* amorphous In-Ga-Zn oxide (In:Ga:Zn = 1:1:4), Zn atom (bonded to 4 O; 3.23 Å from the defect) at an O vacancy holding one H (charge -1; as H on metal; the missing O was bonded to 1 In and 2 Zn; nearest metals Zn at 1.6 Å, Zn at 1.8 Å, In at 1.8 Å, In at 2.8 Å and Zn at 2.8 Å): LAK on r2SCAN geometries (remark: such values missed their lab check; a learned potential made the glass; metals trap two of the electrons, and in HSE06 such forms are almost never as stable as charge +1; the sign means little, as η is near 1) ⁶⁷Zn quadrupole coupling C_Q (eQV_zz/h) 20.1 MHz
* one Sb adatom at the triangular-microfaceted B step of the Cu(111) surface: transition-state theory on r2SCAN+rVV10 (remark: this method missed its lab check on barriers) jump rate per path over the step edge to the lower terrace at 25 °C 1.5 s⁻¹, jump rate per path over the step edge to the lower terrace at 100 °C 380 s⁻¹, jump rate per path over the step edge to the lower terrace at 250 °C 200000 s⁻¹, jump rate per path over the step edge to the lower terrace at 400 °C 6.5e+06 s⁻¹
* amorphous indium gallium zinc oxide with an atomic ratio of In:Ga:Zn = 10:1:1, O atom (bonded to 4 In; 3.84 Å from the defect) at an O vacancy (charge +2; the missing O was bonded to 4 In; nearest metals In at 2.0 Å, In at 2.2 Å, In at 2.3 Å, In at 2.3 Å and Ga at 3.4 Å): r2SCAN (remark: not checked against measurements; a learned potential made the glass; without the cell's charged background, about 0.2 eV higher per unit of positive charge; with the core hole its sign may differ) initial-state O 1s core-level binding energy shift relative to the O average in the defect-free film 0.41 eV, O 1s binding energy shift without final-state effects, relative to the same atom in the absence of the defect -0.03 eV
* amorphous indium gallium zinc oxide with an atomic ratio of In:Ga:Zn = 2:3:1, In atom (neighbours O at 2.04, 2.09, 2.09 and 2.20 Å; H at 2.08 Å; nearest metal In at 3.16 Å; 2.08 Å from the defect) at an O vacancy holding one H (charge 0; as H on metal; the missing O was bonded to 3 In; nearest metals In at 2.0 Å, In at 2.1 Å, Ga at 2.4 Å, In at 2.6 Å and Ga at 3.1 Å): HSE06 on r2SCAN geometries (remark: not checked against measurements; a learned potential made the glass; it may ionize in a larger cell; this method's Ga and In couplings were 30 to 70% too small in two measured radicals; the isotropic part lacks core polarization; this form is never the stable one in HSE06) isotropic hyperfine constant A_iso of ¹¹⁵In 80.2 MHz, principal ¹¹⁵In hyperfine coupling constant of least magnitude 75.8 MHz, principal ¹¹⁵In hyperfine coupling constant of intermediate magnitude 77.1 MHz, ¹¹⁵In A-tensor principal value (largest by absolute value) 87.9 MHz
* SiO2 on the polar planes of GaN, Ga dangling bond (backed by three N) with added O (charge +1; 0.3 Å into the GaN from the interface at the Ga face (0001) of GaN; nearest its centre are Ga at 0.9 Å, O at 0.9 Å and N at 1.8 Å) in a stack: PBEsol on HSE06 geometries (remark: atoms' shifts narrowly missed their lab check; one small model of the interface) defect-induced Ga 2p BE shift without final-state effects (one atom 3.1 Å from the defect center, higher signed value of the 2 site types there) 0.47 eV, defect-induced initial-state O 1s core-level shift for one atom 3.2 Å from the defect center 0.58 eV, defect-induced initial-state Ga 2p core-level shift for one atom 3.2 Å from the defect center 0.48 eV, defect-induced initial-state Ga 2p core-level shift for one atom 3.3 Å from the defect center 0.82 eV, defect-induced initial-state O 1s core-level shift for one atom 3.4 Å from the defect center 0.42 eV, defect-induced initial-state Ga 2p core-level shift for one atom 3.5 Å from the defect center 0.53 eV
* monoclinic hafnium oxide, H(i)–W(Hf), overall spin moment 0 μB when the defect charge is +3, 1 μB when it is +2: r2SCAN (remark: the pair isn't bound at some charges) mass-weighted atomic displacement between the relaxed +3 and +2 charge states 1.51 amu^½ Å, largest atom displacement on changing charge state, +3/+2 0.12 Å
* otherwise clean Si0.5Ge0.5(001)-2×1, strained to the lattice of Si (−2.0%), reaction SbH* → Sb* + H* (decomposition of an adsorbed fragment; the group's H moves to a surface Si atom that is two bonds from its site) bridging the two atoms of one dimer (Si and Si), 2.36 nm² cell: RPBE//r2SCAN+rVV10 (remark: r2SCAN+rVV10 missed its lab check on barriers; one random arrangement of the alloy) barrier height 0.32 eV, backward reaction barrier 0.51 eV
* the reaction chd* → cyclo[CH2CHCHCHCHCH]* + H* on Mo(110) precovered with 5.3 Br per nm², 1.12 nm² cell, chd: 1,3-cyclohexadiene: optB88-vdW//rev-vdW-DF2 (remark: the same calculation in rev-vdW-DF2 missed its lab check on clean surfaces' barriers; the layer rearranges into a higher form than its reference, and a lower one may exist; any barrier to entering the layer is left out) ETS relative to the gas-phase reactant -0.97 eV
* hydroxylated wurtzite ZnO(0001), with 5.6 bridging OH per nm², surface Zn atom (bonded to 4 O, and to Cl of the adsorbate; 1.2 Å below the adsorbate-free surface's top heavy atom) beside reacted TaCl5 (split into Cl4Ta (on O and Zn) and Cl (on Zn)), coverage 0.92 per nm²: PBEsol ΔSCF on r2SCAN+rVV10 geometries (remark: its lab check passed, but had no case like this; the slab has an unscreened polarization field; the slab's own field lowers the top's lines by roughly 0.2 eV against the substrate's; other products may be lower) binding energy offset of the zinc 2p3/2 photoemission peak from the substrate's own peak 0.21 eV
* clean AlN(000-1) surface with aluminum adatoms in a (2×2) arrangement, neutral As atom on N's site, 1.00 nm² slab cell: rev-vdW-DF2//r2SCAN+rVV10 (remark: r2SCAN+rVV10 missed its lab check) E_seg (atomic layer 5 → adatom-bearing site in layer 1, negative = favorable) -3.26 eV, E_seg (atomic layer 5 → threefold site in layer 1, negative = favorable) -2.63 eV, segregation energy from the fifth to the third atomic layer (negative if favorable) -1.83 eV
* amorphous GaZnO_x (Ga/Zn = 1/1), Zn atom (bonded to 3 O at 1.86 to 2.09 Å), undefected host, quenched structure no. 6: HSE06 on r2SCAN geometries (remark: such values missed their lab check; a learned potential made the glass) ⁶⁷Zn quadrupole coupling C_Q (eQV_zz/h) 47.1 MHz
* aluminum arsenide (F-43m), Be on Al's site at the As core of the 30° Shockley partial, Burgers vector 1/6⟨112⟩, line along ⟨110⟩, glide plane (111), core structure: glide set, with its core atoms paired along the line, one defect per 16.1 Å of line: r2SCAN (remark: this method missed its lab check in Si; includes the potential of a charged line, which depends on the cell) defect–dislocation binding energy at EF = EV + 0.69 eV, positive for attraction 0.31 eV, defect–dislocation binding energy at EF = EV + 1.05 eV, positive for attraction 0.31 eV
* Ta2AlC (P63/mmc), silver diffusion by exchange with a vacancy, occupying the Al lattice site, associated with a missing Al atom: HSE06 on r2SCAN geometries (remark: not checked against measurements; a hybrid on so coarse a k-mesh is unreliable in a metal; activation energies built on it missed their lab check) migration barrier within the (001) plane 0.70 eV
* Ta at the Σ3 (112)[1-10] symmetric tilt grain boundary in bcc W, one solute atom per 0.74 nm²: PBEsol (remark: the same calculation in r2SCAN missed its lab check) E_seg,min (from a bulk W substitutional site, negative if bound) 0.04 eV
* tungsten substituted for silicon at the (101) twin boundary in MnP-structured NiSi, solute coverage 0.99 atoms/nm²: PBEsol (remark: not checked against measurements; a lower structure may exist) ΔE_seg, most stable site, referenced to the like site in bulk NiSi (negative for binding) -1.28 eV
* low-density amorphous InGaZnO4 (5.53 g/cm³), nearest metal to an H on metal at an O vacancy holding one H (charge -1; with two electrons trapped on metals): HSE06 ΔSCF on r2SCAN geometries (remark: not checked against measurements; a learned potential made the glass; some sites may ionize in a larger cell; some sites aren't minima in HSE06; some sites include a lasting rearrangement of the glass; most sites are probably less stable than at charge +1) Ga 2p XPS BE shift variability between sites where the probed atom is Ga (1 SD, n = 15) 0.37 eV
* vacancy-compensated Ga-doped ZrO2 (monoclinic, P21/c) with 6.25% Ga on cation sites and 1.56% vacancies on O sites, on a (001) polar-phase template at -2% epitaxial strain, in its own energetically favored orientation, one Zr30Ga2O63 quasirandom configuration: r2SCAN+rVV10 mean in-plane stress (tensile positive) -8.1 GPa
* aluminum nitride, C(N), charge state +5, C relaxed off-center, resembling an interstitial–vacancy pair: HSE06 (partly with r2SCAN force constants) + T-matrix (remark: not checked against measurements; the defect's scattering is probably a little low; a charged defect's resonance can depend on the cell's size; the force constants are rough) frequency of the lowest phonon-scattering resonance, sharp or broad, determined from scattering phase shifts 5.0 THz
* O out-diffusion at Si-terminated ZrSi2(021), c shortest, b longest, most weakly held atom of an adsorbed O layer, 9.8 atoms per nm² (6 per cell), remainder left on the surface, deeper minimum (2.58–5.16 Å) to shallower minimum (≤ 2.58 Å), both lowest-energy sites: RPBE on rescaled rev-vdW-DF2 geometries (remark: not checked against measurements) overall ΔE‡ (no ZPE correction) 1.02 eV
* alpha-alumina (R-3c), N(O)–Ca(Al), charge -1, spin 1/2, about C1 symmetry, nucleus: O with 4 Al at 1.85 to 1.97 Å, 2.63 Å from the atom with the most spin: HSE06 principal component of A(¹⁷O) with the smallest absolute value -6.96 MHz, principal component of A(¹⁷O) with the second-largest magnitude -6.98 MHz, largest-magnitude principal value of the ¹⁷O hyperfine tensor -19.5 MHz, core-polarization contribution to the ¹⁷O isotropic hyperfine coupling constant 3.01 MHz
* cristobalite-like GeSe2 (I-42d), Ru on Ge's site, in the growth that favours it most, with chemical potentials relative to the elements of -0.8 eV for Ru and -0.06 eV for Ge: r2SCAN+rVV10 with HSE06 band edges (remark: not checked against measurements) E_f(q = +2, EF = E_VBM) 1.61 eV, E_f(q = +1, EF = E_VBM) 1.52 eV, E_f(q = 0, EF = E_VBM) 2.19 eV, E_f(q = -3, EF = E_VBM) 7.69 eV, energy of defect formation with the Fermi level at the gap centre 2.19 eV
* otherwise H-terminated diamond(001)-(2×1) surface, reaction H(g) + SiH2Cl* → SiH2* + HCl(g) (abstraction by a radical) at a surface C atom, neighbouring C atom carrying H, lateral cell area 1.01 nm²: transition-state theory on ωB97M-V//r2SCAN+rVV10 with a CCSD(T) cluster correction (remark: r2SCAN+rVV10 missed its lab check on barriers) log10 r (r in s⁻¹ per free site), from the gas phase at 1 Torr and 700 °C 1.0, log10 r (r in s⁻¹ per free site), from the gas phase at 1 Torr and 900 °C 1.8, log10 r (r in s⁻¹ per free site), from the gas phase at 1 Torr and 1100 °C 2.4
* TaBr5 adsorbed on Si-terminated TaSi2(10-12) precovered with 3.9 N(CH3)2 per nm², 1.53 nm² cell: r2SCAN+rVV10//rev-vdW-DF2 (remark: the same calculation in rev-vdW-DF2 missed its lab check on clean surfaces; it may split as it lands) adsorption energy ΔE_ads (exothermic negative) -0.78 eV
* reaction (EtCp)* → cyclo[C(CH2CH2)CHCHCHCH]* + H* on Al/Ru-terminated RuAl(110): harmonic transition-state theory on RPBE//rev-vdW-DF2 log10 k_fwd (s⁻¹) at 200 °C 6.4, log10 k_fwd (s⁻¹) at 300 °C 7.5, log10 k_fwd (s⁻¹) at 400 °C 8.3, log10 kb (s⁻¹ per site, unit coverages) at 300 °C 7.0
* diamond cubic Si (Fd-3m), Au on Si's site next to Bi on Si's site, charge -1, spin 1/2, about C1 symmetry, nucleus: Si with 4 Si at 2.36 to 2.37 Å, 3.81 Å from the atom with the most spin, mean of 2 alike: PBEsol on HSE06 geometries (remark: the isotropic part lacks core polarization) isotropic part of the ²⁹Si hyperfine tensor -21.5 MHz, anisotropic HF interaction constant b for ²⁹Si (defined by A∥ = a + 2b) -3.32 MHz
* bond scission in SiH3Cl* yielding SiH2Cl* + H* on Si-terminated Mo3Si(110) after adsorption of an additional 8.9 Si atoms nm⁻², simulation cell of 1.35 nm² in the surface plane: optB88-vdW//rev-vdW-DF2 (remark: not checked against measurements) ΔE_rxn (species adsorbed separately) -0.73 eV
* Ru (P63/mmc), Ta-N pair (Ta on Ru's site and interstitial N), 96-site supercell: r2SCAN (remark: not checked against measurements) binding energy of the lowest-energy configuration found (positive = attractive) 0.586 eV
* iridium monosilicide (Pnma), magnesium diffusion by exchange with a vacancy, replacing silicon, paired with a silicon vacancy, b the shortest and c the longest axis: RPBE on r2SCAN geometries (remark: the same calculation in r2SCAN missed its lab check; an upper bound) activation energy of diffusion at a fixed vacancy concentration 0.90 eV
* an O vacancy near the interface of HfO2/SiO2 on Si(001), 0.1 Å into the amorphous HfO2 from interface 3, the second interface of SiO2 with HfO2, at a site bonded to 2 Hf + 1 Si: HSE06 (remark: one site in one model) net spin magnetic moment in charge state +2 0.00 μB, d(Hf–Hf), shortest across the vacancy in the +2 charge state 3.37 Å
* shorted FeCAP made of (001)-oriented Pca21 HfO2 and Mo(110) electrodes, 8 cation planes thick, bcc Mo strained to fit the film, abrupt single-domain model, polarization counted from cubic fluorite, with 1/2 H added for each outermost cation at its top interface: PBEsol with a finer k-mesh on r2SCAN+rVV10 geometries (remark: not checked against measurements) energy difference between the two polarisation directions (upward minus downward) -0.17 J/m2
* gaseous SnH(OMe)2, name: hydridodimethoxotin: binary-encounter-Bethe (BEB) theory on Hartree-Fock orbitals with an ωB97M-V threshold (remark: this method missed its lab check) peak electron-impact total ionization cross section (TICS) 12.4 Å²
* dititanium nitride (P42/mnm), Rh(Ti): r2SCAN (remark: not checked against measurements) solution energy of Rh relative to bulk Rh and bulk Ti 2.11 eV